an unsupported (111) nanosheet comprising 5 cationic layers of m-ZrO₂ (P21/c) (1 O removed per 49 Å² of each surface, with 2 F added in place of each) was studied in r2SCAN+rVV10 (remark: not checked against measurements; the k-mesh can miss a band edge), where its IP (average of both sides) equals 7.84 eV, its depth of the conduction band minimum below the vacuum level, averaged over both faces equals 3.63 eV and its theoretical energy gap (counting any surface states) equals 4.21 eV.

an isolated slab with 8 metal-atom layers built from bulk P42/nmc HfO₂ in the (112) orientation (indexing cell 3.6 Å × 3.6 Å × 5.2 Å, HF uptake of 1 per 36 Å² per side) was studied in r2SCAN+rVV10 (remark: the same calculation in HSE06 missed its lab check; it may have no barrier to the lower form; sensitive to the arrangement of H; only metastable; the k-mesh can miss a band edge), where its IE from the bulk valence band edge (two-face mean) equals 8.74 eV.

a polar o-phase (Pca21) Hf₀.₅Zr₀.₅O₂ (001) film with 4 layers of metal ions and vacuum on both sides (adsorbate-free, polar axis c, Hf and Zr ordered in alternate layers, +/− faces defined by the as-cleaved polarization) was studied in HSE06 on r2SCAN+rVV10 geometries (remark: not checked against measurements; the film left that phase as it relaxed, and what it became depends on the search; the k-mesh can miss a band edge), where its ionization energy at the positive polar face equals 8.05 eV, its IP (P⁻ surface) equals 8.05 eV, its Eea (positively polarised face) equals 2.83 eV, its χ (P⁻ surface) equals 2.84 eV and its theoretical energy gap (counting any surface states) equals 5.22 eV.